compound & space group & case & functional & remark & result \\
\hline
Te5Se4 & P1 & Sb substituting for Se (site 2 of 4), 1 in 16 & LDA & doubtful & calculated gap between the highest occupied and lowest unoccupied levels 0.000 eV \\
tetragonal LaAl6 & P4/nbm, no. 125 & Zr_La defect, 1 out of 4 & AM05 & - & DOS within ~0.4 eV of EF 0.321 states/eV per atom \\